Computed values

formula & space group & theory & G_H [GPa] & VRH Young's modulus [GPa] & elastic constant C11 [GPa] & elastic constant C12 [GPa] & elastic constant C13 [GPa] \\
\hline
Cs2PdTeO6 & P-3m1 & DFT (r2SCAN) & 14.53 & 38.53 & 43.31 & 19.63 & 8.00 \\